Calculated properties

r2SCAN gives a neutral vacant Ag site (Va_Ag) (site 2 of 3) in HfAg3 (P4/nmm) (32-atom simulation cell) a mean radial shift ⟨Δr⟩ of the defect's first neighbours (negative if inward) of -0.156 Å and a greatest distance moved by any host atom of 0.195 Å.
HSE06 gives PdRhNi2AsP (P4mm) a calculated band gap of 0.0 eV.